{"formula": "Ca6GeS12Sn2Sr3", "sg": "P3m1, #156", "xc": "r2SCAN+rVV10", "energy above the lowest-energy combination of other phases [meV/atom]": 33}
{"formula": "BIr3Sc", "sg": "Pm-3m, #221", "xc": "r2SCAN+rVV10", "energy above the lowest-energy combination of other phases [meV/atom]": 98}
{"formula": "B2HfO5", "sg": "P1, #1", "xc": "r²SCAN", "energy above the lowest-energy combination of other phases [meV/atom]": 89}
{"formula": "Sc4Nb5C4N5", "sg": "P-3m1", "xc": "r²SCAN", "energy above the lowest-energy combination of other phases [meV/atom]": 23, "density of states at the Fermi level [per eV per atom]": 0.25}